Calculated properties

Formula  System  Theory  Remark  Initial-state O 1s core-level binding energy shift relative to the O average in the defect-free film [eV]  Change in the atom's initial-state O 1s binding energy on introducing the defect [eV]
In-Ga-Zn oxide (amorphous, 2:1:3 metal atomic ratio)  O atom (bonded to 2 In, 1 Ga and 1 Zn; 3.29 Å from the defect) at an O vacancy (charge +2; the missing O was bonded to 2 In and 1 Zn; nearest metals Zn at 2.1 Å, In at 2.2 Å, In at 2.3 Å, In at 3.3 Å and Zn at 3.5 Å)  r²SCAN  not checked against measurements; a learned potential made the glass; without the cell's charged background, about 0.2 eV higher per unit of positive charge; with the core hole its sign may differ  0.49  0.19